First-principles data

Formula  Case  Functional  Remark  Result
Cl/Si(001)-(2×1), Cl-covered everywhere but the reaction site  reaction Si2H6(g) → Si2H5* + H* (dissociative adsorption) at the two atoms of one dimer (bare Si and bare Si), 2.36 nm² cell  HSE06-D3(BJ)//r2SCAN+rVV10  r2SCAN+rVV10 missed its lab check on barriers  activation barrier (from the adsorbed state) 0.24 eV; transition-state energy (relative to the separated reactants) -0.62 eV; reverse barrier 1.97 eV
amorphous SiO2 with a surface OH concentration of 4.1 × 10¹⁴ cm⁻²  etch step (*O)3Si(OH) + HF(g) + HF(g) → (*O)2SiF(OH) + *OH + HF(g) (HF breaking the Si-O back bond, with a second HF as the proton's relay), at a site where one Si atom starts bonded to O at 1.59, O at 1.61, O at 1.64, O at 1.65 Å, 1.45 nm² cell  HSE06-D3(BJ)//r2SCAN+rVV10  r2SCAN+rVV10 missed its lab check on barriers; one patch of a glass that a learned potential made; one site of one small amorphous model; the saddle covers only part of the step; the surface is metastable, as it has a lower form  activation barrier (from the adsorbed state) 1.25 eV; transition-state energy (relative to the separated reactants) 0.03 eV; reverse barrier (from the adsorbed products) 0.38 eV
otherwise hydrogen-terminated 4H-SiC(0001) surface with steps one bilayer high  reaction Br* + H* → HBr(g) (recombinative desorption) at two neighbouring atoms of a step's edge (C-Br and C-H), 2.62 nm² cell  r2SCAN+rVV10  this method missed its lab check on barriers; a spin crossing wasn't calculated; no saddle was found  activation barrier 3.08 eV
a-Al2O3 with an OH site density of 7.2 sites/nm²  reaction C4H10O3P* + H2 → BuPO3H2 + H* at a full inhibitor layer of butylphosphonic acid (bound by BuPO3H2 + OH* → PC4H10O3* + H2O; 5.4 per nm²), 1.11 nm² cell  r2SCAN+rVV10  this method missed its lab check on layers' densities and losses; a higher saddle may lie on the way; one patch of a glass that a learned potential made; the reference surface relaxed to a lower form; the slab has a lower form  activation barrier (from the adsorbed state) 1.89 eV; transition-state energy (relative to the separated reactants) 1.84 eV